crystal  space group  case  functional  remark  result
pre-reaction complex of the gas-phase protolysis W(NH2)Br4 + NH3 → W(NH2)2Br3 + HBr  -  calculated as a doublet  ωB97X-D3(BJ)  -  interatomic distance R(W-Br) for the bond cleaved during the reaction 2.46 Å; Mayer bond order for the tungsten–bromine bond that undergoes cleavage in the reaction 1.03; interatomic distance R(H-N) for the bond cleaved during the reaction 1.02 Å; Mayer bond order for the hydrogen–nitrogen bond that undergoes cleavage in the reaction 0.95; W–N distance (bond formed in the reaction) 2.31 Å; Mayer bond order for the tungsten–nitrogen bond established in the course of the reaction 0.45
germanium-doped BAs (F-43m) with a dopant concentration of 5.7×10²⁰ atoms/cm³ (1.56% of the boron replaced)  -  without spin-orbit coupling, periodic arrangement of neutral dopant atoms, undoped bulk r2SCAN cell dimensions  TASK on r²SCAN geometries  the same calculation in HSE06 missed its lab check; the mass is rough, as the band is strongly mixed  electron conductivity effective mass 0.315 m_e; ħω_p 1.58 eV
non-crystalline In-Ga oxide of metal composition In:Ga = 2:1  -  O atom (bonded to 1 In and 2 Ga at 1.80 to 2.13 Å), melt-quench model no. 6, without defects  r²SCAN with semicore states  such values missed their lab check; a learned potential made the glass  electric quadrupole coupling constant C_Q of the O-17 nucleus 5.98 MHz
MgSe4Zn3  P-43m, No. 215  B in an interstitial position, alloy with ordered site occupancies  r²SCAN with HSE06 band edges  a lower state may be missing; an unsure finite-size correction; such peaks were too low in GaN  luminescence peak if a centre of charge +3 captures an electron radiatively 0.95 eV
reaction Ir(acac)(CO)2* + H* → Ir(CO)2* + Hacac* on Ir(211) precovered with 5.5 H per nm²  -  1.82 nm² cell, Hacac: acetylacetone (enol), acac: acetylacetonate  harmonic transition-state theory on rev-vdW-DF2  this method missed its lab check on clean surfaces' barriers; an adsorbed state may be short-lived; the barrier may be too low, as DFT didn't follow the whole path; DFT didn't follow the whole path; may be too fast, as any rise to the separated fragments isn't counted  base-10 logarithm of the per-site forward rate constant in s⁻¹ at 200 °C and unit coverages 1.5; base-10 logarithm of the per-site forward rate constant in s⁻¹ at 300 °C and unit coverages 3.6; base-10 logarithm of the per-site forward rate constant in s⁻¹ at 400 °C and unit coverages 5.1
single Ti adatom at a close-packed step of Ta(110)  -  -  transition-state theory on RPBE with PBEsol's prefactor  the same calculation in r2SCAN+rVV10 missed its lab check on barriers; functionals disagree on its spin  step-edge diffusion hop rate per path along the lower side of the step at 25 °C 9.2e+06 s⁻¹; step-edge diffusion hop rate per path along the lower side of the step at 100 °C 1.2e+08 s⁻¹; step-edge diffusion hop rate per path along the lower side of the step at 250 °C 2.2e+09 s⁻¹; step-edge diffusion hop rate per path along the lower side of the step at 400 °C 1.1e+10 s⁻¹
β-Si3N4(0001) (OH: 6.0 nm⁻², NH: 6.0 nm⁻²)  -  etch step (*N)SiF3 + HF(g) + H2O(g) → *NH + H2O(g) + SiF4(g) (HF breaking the last Si-N back bond, with H2O as the proton's relay; once the site has reacted with 2 HF), periodic slab with a lateral area of 1.50 nm²  HSE06-D3(BJ)//r²SCAN+rVV10 with a CCSD(T) cluster correction  not checked against measurements; the adsorbed state has already changed a bond; the reference surface relaxed to a lower form; the surface is metastable, as it has a lower form  combined adsorption energy E_ads of both molecules in the pre-reaction complex (negative if favourable) -1.07 eV
freestanding (100)-oriented antipolar Pbca Hf0.5Zr0.5O2 thin film with a thickness of 6 cation layers  -  hkl relative to a 10.0 Å × 5.2 Å × 5.1 Å cell, alternating Hf and Zr cation planes, each surface covered with 2 HF per 27 Å² cell  one-shot HSE06 on r²SCAN+rVV10 orbitals and geometries  not checked against measurements; sensitive to the arrangement of H; the k-mesh can miss a band edge  energy from the valence band maximum to the vacuum level (average of both surfaces) 8.83 eV; depth of the conduction band minimum below the vacuum level, averaged over both faces 2.98 eV; calculated energy gap (counting any surface states) 5.85 eV
Pt  Fm-3m  Ti on Pt's site at the coherent twin boundary on (111)  RPBE on r²SCAN geometries  not checked against measurements; the reference site may not be converged  E_seg at the site nearest the fault plane, negative for binding -0.003 eV; segregation energy at the lowest-energy site near the fault (negative = bound) -0.032 eV
AlN  F-43m, No. 216  sheared along [-1-12] on (111), cell otherwise free to relax  GGA-PBEsol  past the first instability in r2SCAN  true stress in shear at 21% strain 24.1 GPa; true stress in shear at 24.5% strain 27.8 GPa; true stress in shear at 28% strain 30.5 GPa; true stress in shear at 31.5% strain 32.2 GPa; true stress in shear at 35% strain 32.6 GPa; true stress in shear at 38.5% strain 31.8 GPa
diamond cubic Si  -  In-Co pair (In_Si–Co_i), charge 0, spin 1, about C3v symmetry, nucleus: Si with 4 Si at 2.34 to 2.37 Å, 4.53 Å from the atom with the most spin, mean of 6 alike  PBEsol on HSE06 geometries  -  net spin within the atom's Voronoi cell 0.018 electrons
non-crystalline In-Zn oxide of metal composition In:Zn = 1:1  -  In atom (neighbours O at 2.11, 2.15, 2.26 and 2.28 Å; H at 1.76 Å; nearest metal Zn at 3.00 Å; 1.76 Å from the defect) at an O vacancy with one H 4.2 Å away (charge +1; as H on metal; the missing O was bonded to 3 In and 1 Zn; the metals nearest to the vacant site are In at 2.0 Å, In at 2.3 Å, In at 2.5 Å, Zn at 2.6 Å and Zn at 2.6 Å)  HSE06 on r²SCAN geometries  such values missed their lab check, which had only other elements; a learned potential made the glass  C_Q(¹¹⁵In) -269 MHz; asymmetry ηQ of the quadrupole coupling tensor 0.50